Within r2SCAN+rVV10, a gain peak (mostly the O-C stretch of CH3 bonded to O) in the infrared difference spectrum (after less before, reacting groups only, field normal to the surface, 20 cm-1 line width) of the step Hf-O-H* + Ti(OMe)4 → Hf-O-Ti(OMe)3* + MeOH (earlier: HfCl4 binds at O-H and loses Cl as HCl, then H2O replaces the grafted group's Cl with OH, releasing HCl (three times)) on Q³ α-cristobalite SiO2(101) surface (4.9 SiOH nm⁻²) (simulation cell of 1.6 nm²) (remark: such values missed their lab check in r2SCAN+rVV10; the product may have lower forms) is found to have a vibrational frequency in the harmonic approximation of 1146 cm⁻¹.